DFT results

## Cd4ZnTe5 in Cm, (010) surface, 6.8 Å film
PET-MAD-S 1.6 (machine-learned potential) results
surface energy per unit area: 0.32 J/m2

## intermetallic Sc₃Ru₂Ir in P3̄m1, no. 164, (101̄0) surface, 7.8 Å film
HSE06 hybrid DFT results
remark: doubtful: it includes the strain energy of another functional's geometry
surface energy per unit area: 2.35 J/m2